Y3Ru2In in P4/mmm, Zn substituting for In, 1 in 4 by r2SCAN+SOC -> substitution energy 0.60 eV
Y3CuSnSeS6 in P1, middle pair by HSE06 -> shortest distance between the two Se atoms 5.031 Å
Ba2ThCu2S5 in C2/m, neutral S-on-Cu antisite (SCu), 30-atom cell, from the pure elements by PBEsol -> defect formation energy 1.61 eV
ordered Hf0.25Zr0.75S2 in P2/m, two-dimensional crystal, 1 layer by MGGAC -> electron affinity 5.36 eV